Computed values

[r²SCAN] interstitial P in the amorphous film of an a-Ti0.50(Si,Ge)0.50/Si0.5Ge0.5 contact (site 1, 1 Ti, 2 Ge and 4 Si neighbors, sample 14): volume added by the dopant = 11.6 Å³, energy left once the dopant is taken out = 0.00040 eV, volume change left once the dopant is taken out, in size = 0.10 Å³
[r2SCAN (our DFT code, on a learned potential's structure, mesh ang: 32)] a Σ3 twist (110) grain boundary in Cu with C in hole 1: segregation energy per defect = -0.6 eV, boundary energy = 0.47 J/m²
[r2SCAN (VASP, relaxed, k points: 3)] a-Ti0.50Si0.50/Si contact with Si-site S in the film (wide sample #10, site #8, neighbors 5 × Ti, 4 × Si): segregation energy from the bulk = -1.64 eV, shift of the electron barrier = 0.007 eV, volume added by the dopant = 1.45 Å³
[the mean of r2SCAN and BEEF-vdW] O* on strained Tc(0001) (ε = -3%): O adsorption energy at 1/4 ML = -3.42 eV, O adsorption energy from 1/4 to 1/2 ML = -3.14 eV, O adsorption energy from 1/2 to 1 ML = -2.61 eV, change in work function at 1/4 ML = 0.41 eV, upright O vibration at 1/4 ML = 535 cm⁻¹, energy of swapping the top two layers under oxygen = 0.00 eV/atom
[r2SCAN (CP2K, on a learned potential's structure, mesh ang: 28, transmission mesh ang: 130)] a Σ5 twist (100) grain boundary in Cu with S for its tight atom: specific resistance = 0.622 fΩ m²
[HSE06+SOC] Se-doped a-Ti0.50(Si,Ge)0.50/Si0.5Ge0.5 contact (wide-cell sample 3, dopant on Ge site 8 in plane 5, with 1 Ge and 3 Si neighbors): segregation energy from the bulk = -0.73 eV, shift of the electron barrier = -0.714 eV
[LDA (SIESTA, on a learned potential's structure, basis: double-ζ polarised, mesh ang: 28, reach ang: 12, transmission mesh ang: 130)] Σ3(112) grain boundary of iridium with solute Si in interstice 1: specific resistance = 0.573 fΩ m²
[r2SCAN (our DFT code, on a learned potential's structure, mesh ang: 24, spin orbit: True)] a Σ3(112) grain boundary in W with Si for its roomy atom: segregation energy per defect = -0.32 eV
[the mean of r2SCAN and BEEF-vdW] O_ads on Pt(111) covered with one monolayer of Tc (strain = -3%): O adsorption energy at 1/4 ML = -3.55 eV, upright O vibration at 1/4 ML = 491 cm⁻¹, energy of swapping the top two layers under oxygen = 0.70 eV/atom
[BEEF-vdW (VASP, free layers: 2, layers: 4)] O_ads on W(110) covered with one monolayer of Re (strain = -3%): O adsorption energy at 1/4 ML = -3.16 eV, O adsorption energy from 1/4 to 1/2 ML = -2.93 eV
[PET-MAD (a learned potential)] Rh Σ11(113) GB with S substituted at its most open site: segregation energy per defect = -1.07 eV, excess volume = 1.19 Å
[r2SCAN (our DFT code, on VASP's structure, k points: 4, spin orbit: False)] a-Zr0.50Si0.50/Si interface model 2 with Sn_Si in plane 4 (site 1, 4 Si in the first shell): segregation energy from the bulk = 0.1 eV, shift of the electron barrier = -0.023 eV
[the mean of r2SCAN and BEEF-vdW] oxygen on Re(0001) at -2% strain: O adsorption energy at 1/4 ML = -3.41 eV, O adsorption energy from 1/4 to 1/2 ML = -3.29 eV, change in work function at 1/4 ML = 0.10 eV, upright O vibration at 1/4 ML = 559 cm⁻¹, energy of swapping the top two layers under oxygen = 0.00 eV/atom
[HSE] S migration along Si⁴⁺-O-Si⁴⁺ in amorphous SiO2 (model A, across site 28, Si-O-Si angle 140°): formation energy relative to the atom in crystalline Si = 1.65 eV, energy change in the hop = 0.270 eV, migration barrier = 0.8 eV
[the mean of r2SCAN and BEEF-vdW] O on Ta–Rh–Ta(110) under -2% strain: O adsorption energy at 1/4 ML = -5.10 eV, O adsorption energy from 1/4 to 1/2 ML = -4.72 eV, energy of swapping the top two layers under oxygen = 1.1 eV/atom
[HSE06 (VASP, on a learned potential's structure, mesh: 2)] Si diffusion via the O–Si⁴⁺–O path around site 8 of a rough SiO2/Si(001) interface (∠Si–O–Si = 128° and 133°, strain ε = +0.3%): formation energy relative to the atom in crystalline Si = 2.67 eV
[r2SCAN (our DFT code, on a learned potential's structure, mesh ang: 32)] second configuration of the Cu Σ5(310) GB with interstitial O at site 2: segregation energy per defect = -0.48 eV
[r2SCAN (CP2K, on a learned potential's structure, mesh ang: 27, transmission mesh ang: 130)] a (20-21) grain boundary in Ru: specific resistance = 0.487 fΩ m²
[LDA (CP2K, unrelaxed, basis: double-ζ polarised, grid ry: 600, mesh ang: 30, reach ang: 12, transmission mesh ang: 130)] Mo Σ3(111) grain boundary: specific resistance = 0.809 fΩ m²
[r2SCAN (our DFT code, on VASP's structure)] P substituting for Si on the film side of the interface between Si and amorphous Ti0.50Si0.50 (sample 6, site 1, coordinated by 2 Ti and 4 Si): segregation energy from the bulk = -0.53 eV, shift of the electron barrier = -0.106 eV
[ωB97M-V (PySCF)] reaction in which AlI inserts into the bond between H3CH2Si and OH: insertion barrier = 53.96 kJ/mol
[HSE06+SOC] B for Si in the film (site 2, with 4 Ti and 4 Si as neighbours) at a contact of amorphous Ti0.50Si0.50 on Si, sample 3: segregation energy from the bulk = -0.49 eV, shift of the electron barrier = 0.031 eV
[LDA (CP2K, on a learned potential's structure, mesh ang: 28, transmission mesh ang: 130)] a Σ3(111) grain boundary in Mo with S in hole 1: specific resistance = 1.065 fΩ m²
[LDA (Quantum ESPRESSO, on a learned potential's structure)] Σ11(113) grain boundary in Mo with C at interstitial site 1, S at interstitial site 3 and a vacancy at the most open host site: segregation energy per defect = -0.93 eV
[r2SCAN (VASP)] O adsorbed on monolayer Pd on Ru(0001) after exposure to 1 L of O2 at 450 K: adsorption energy of the last O atoms = -0.91 eV, mean O adsorption energy = -0.91 eV
[a tunnelling model on HSE06+SOC] a-Ti0.50Si0.50/Si interface model 19 with Se_Si in plane 2 (site 1, 4 Si in the first shell): log10 of the contact resistivity in Ω cm² = -9.27
[kinetic Monte Carlo on BEEF-vdW (VASP)] oxygen on Nb(110), after 30 L of O2 at 400 K: oxygen coverage = 0.99 ML
[r2SCAN (our DFT code, unrelaxed, k points: 2, spin orbit: False)] Si-site Sn at the junction of amorphous Ti0.50(Si,Ge)0.50 with Si0.5Ge0.5 (sample no. 13, layer 3, site no. 1, local environment: 1 Ge, 3 Si): segregation energy from the bulk = 0.18 eV, shift of the electron barrier = -0.004 eV
[a tunnelling model on HSE06+SOC] substitutional Sb on Si site 1 (2 Pt and 2 Si neighbors) in layer 1 of the a-Pt0.50Si0.50/Si interface (sample 2): log10 of the contact resistivity in Ω cm² = -8.58
[BEEF-vdW (VASP, free layers: 3, layers: 6)] O2/Ti(0001) system at 3/4 ML O precoverage: O2 dissociation barrier = 0.00 eV, O2 dissociative adsorption energy = -9.17 eV, work function before O2 arrives = 5.03 eV
[LDA (SIESTA, on a learned potential's structure, single-ζ)] a Σ13(510) grain boundary in W with Cl in hole 1: specific resistance = 1.805 fΩ m²
[r2SCAN (VASP, relaxed, repeats: 2x1x1)] atomic jump of H along Si¹⁺→O→Si⁴⁺ at the SiO2/Si(110) interface (structure D, crossing no. 16, θ(Si–O–Si) = 140°): formation energy relative to the atom in crystalline Si = -0.29 eV